DFT results

According to HSE, a neutral In-on-Ir antisite in IrCuIn4 [Fmmm] (24-atom cell, from the pure elements) (remark: doubtful: it includes the strain energy of another functional's geometry) has a ΔE$_{f}$ of 1.6 eV.

At the PET-OMat-S (machine-learned potential) level, neutral antisite Tl on the I sublattice in a sheet of AcITl (24-atom cell, from the pure elements) shows a ΔE$_{f}$ of 3.6 eV.

According to r²SCAN, a neutral Cu vacancy (next to 6 Cu and 6 Zn) in Cu$_{7}$NiZn$_{4}$ [P-1, #2] (24-atom cell, from the pure elements) has a ΔE$_{f}$ of 0.8 eV.

At the r²SCAN level, a neutral W vacancy in ScInW2O8 [P-3m1] (36-atom cell, from the pure elements) shows a ΔE$_{f}$ of 3.2 eV.

At the GGA-PBEsol level, a neutral Mn vacancy in GaMnNiRh [F-43m, #216] (32-atom cell, from the pure elements) shows a ΔE$_{f}$ of 1.0 eV.

According to LAK, neutral antisite Hf on the Ti sublattice in HfN$_{2}$Ti [P6$_{3}$/mmc, #194] (32-atom cell, from the pure elements) (remark: doubtful: it includes the strain energy of another functional's geometry) has a ΔE$_{f}$ of 0.0 eV.

At the HSE level, a neutral Sc interstitial in Sc6Sb2As3Te [C2/m] (36-atom cell, from the pure elements) (remark: doubtful: it includes the strain energy of another functional's geometry) shows a ΔE$_{f}$ of 3.5 eV.

At the SevenNet-l3i5 (machine-learned potential) level, a neutral Sb vacancy (site 1 of 2) in Al8PAs5Sb2 [Cm] (48-atom cell, from the pure elements) shows a ΔE$_{f}$ of 2.1 eV.

According to WC, a neutral Ti vacancy (site 1 of 2) in Cu$_{2}$O$_{8}$Ti$_{3}$ [C2/m, #12] (26-atom cell, from the pure elements) (remark: not the ground state; doubtful: it includes the strain energy of another functional's geometry) has a ΔE$_{f}$ of 11.6 eV.

According to MACE-MPA-0 (machine-learned potential), a neutral Ti vacancy in PdPtTi$_{2}$ [Cmmm, #65] (32-atom cell, from the pure elements) has a ΔE$_{f}$ of 1.8 eV.

At the r2SCAN+D3(BJ) level, neutral interstitial O in AgCl$_{6}$Fr$_{2}$Sb [Fm-3m, #225] (30-atom cell, from the pure elements) shows a ΔE$_{f}$ of 2.6 eV.

According to r²SCAN, a neutral Mn-on-Hf antisite in HfTiMn4 [F-43m] (24-atom cell, from the pure elements) (remark: doubtful: two programs disagree under PBEsol) has a ΔE$_{f}$ of 1.2 eV.